crystal  space group  system  method  remark  result
Pb2SnSeTe2(11-20) surface  No. 156  6.7 Å film  DFT (r2SCAN)  -  E_vac − E_CBM 3.93 eV
Ni11AsSi4  No. 40  far pair  hybrid DFT (HSE06)  doubtful: it includes the strain energy of another functional's geometry  pair interaction energy E_int (negative values indicate attraction) 0.581 eV
TaCo8(101) surface  No. 139  9.6 Å film  HSEsol  -  computed energy band gap 0.00 eV
YPt2Cu  No. 123  substitutional Ni on the Pt site, 1 in 16  DFT (r2SCAN)  -  unit-cell edge length a 4.113 Å; lattice constant c 3.919 Å; average bond length at the dopant site (12 nearest neighbors) 2.836 Å; volume change per atom -0.690 %
Ca5AuZn4(110) surface  No. 123  5.1 Å film  r²SCAN+D3(BJ)-ATM  -  γ_surf 0.76 J/m^2
SrYZn2Ga2(11-20) surface  No. 164  4.4 Å film  MACE-MPA-0 (machine-learned potential)  -  γ_surf 0.94 J/m^2
Mg4Ag5Zn(110) surface  No. 123  9.2 Å film  hybrid DFT (HSE06)  doubtful: it includes the strain energy of another functional's geometry  γ_surf 0.88 J/m^2
vanadium oxydifluoride  No. 44  free-standing 2D crystal, 1 layer  BEEF-vdW  -  largest local magnetic moment (spin contribution) 1.042 μB
YMn2B2  I4/mmm  neutral Y-on-Mn antisite, 25-atom cell, from the pure elements  hybrid DFT (HSE06)  doubtful: it includes the strain energy of another functional's geometry  defect formation enthalpy ΔHf 2.97 eV
Ba4PtPd2  No. 122  neutral Pt vacancy, 28-atom cell  hybrid DFT (HSE06)  -  density of states within about 0.4 eV of the Fermi energy 0.480 states/eV per atom
Zr3WN6  No. 36  neutral Zr vacancy (site 2 of 2), 40-atom cell  RS-DDH  -  computed widest band gap in the vicinity of the Fermi level 1.476 eV; computed gap between the highest occupied and lowest unoccupied levels 1.476 eV
RuCo3Si8  No. 69  neutral antisite Si on the Co sublattice (site 2 of 2), 24-atom cell  DFT (LDA)  -  density of states within about 0.4 eV of the Fermi energy 0.322 states/eV per atom
iron tetraboride(10-10) surface  No. 194  7.4 Å film  DFT-PBEsol  -  density of states within about 0.2 eV of the Fermi energy 0.311 states/eV per atom; spin polarization P close to the Fermi level 0.77 %; largest local magnetic moment (spin contribution) 1.100 μB
YbNi4P2  P42/mnm  neutral Ni vacancy, 28-atom cell  r²SCAN-L  -  density of states within about 0.4 eV of the Fermi energy 0.707 states/eV per atom
Ca2LaYGa4Si2Ge2  No. 12  -  DFT (r2SCAN)  -  density 4.928 g/cc; average nearest-neighbor distance ⟨dNN⟩ 2.641 Å; length of lattice vector b 4.116 Å; lattice constant c 7.104 Å; lattice parameter β (conventional cell) 111.2 deg; average distance from Ge to its 3 nearest neighbors 2.481 Å
Zn3Al2Sn3N8  No. 6  substitutional Ge on the Sn site (site 1 of 3), 1 in 6  hybrid DFT (HSE06)  -  density of states within about 0.4 eV of the Fermi energy 0.066 states/eV per atom